{"compound": "NbS4Ta", "space_group": "I4_1md", "method": "PET-OMAD-S (machine-learned potential)", "cell volume per atom [Å³ per atom]": 19.6}
{"compound": "Au5CaMg", "space_group": "I-4m2", "method": "HSE12s", "cell volume per atom [Å³ per atom]": 19.7}
{"compound": "CsGaHg2Te4", "space_group": "I222", "method": "HSE06", "cell volume per atom [Å³ per atom]": 41.1}
{"compound": "SSeSi2", "space_group": "C2", "method": "LDA", "remark": "doubtful: it relaxed to a cell whose proportions differ from the given one's by over 8%", "cell volume per atom [Å³ per atom]": 23.2}
{"compound": "AgCNTe", "space_group": "Pnnm", "method": "PBEsol", "cell volume per atom [Å³ per atom]": 25.1}
{"compound": "Ag2CdGeSe2Te2", "space_group": "P1", "method": "HSE06", "cell volume per atom [Å³ per atom]": 29.4}
{"compound": "Au2BaS4Sn", "space_group": "I222", "method": "HSE06", "cell volume per atom [Å³ per atom]": 27.2}
{"compound": "MnPt5As", "space_group": "P4/mmm", "method": "LDA", "cell volume per atom [Å³ per atom]": 15.1}